First-principles data

Calculations on an O atom (bonded to 2 In and 2 Zn; 3.83 Å from the defect) at an O vacancy holding two H (charge 0; as two H on metals; the missing O was bonded to 2 In and 1 Ga; nearest metals Ga at 1.8 Å, In at 2.3 Å, Zn at 2.8 Å, In at 2.9 Å and Zn at 3.5 Å) in a-InGaZnO<sub>4</sub> cooled at a rate of 270 × 10¹² K/s with DFT (r2SCAN) (remark: not checked against measurements; a learned potential made the glass; includes a lasting rearrangement of the glass; with the core hole its sign may differ) yield an initial-state chemical shift of the O 1s binding energy from its mean in the defect-free film of -0.35 eV and an initial-state chemical shift of the O 1s XPS binding energy from the same atom's defect-free value of 0.11 eV.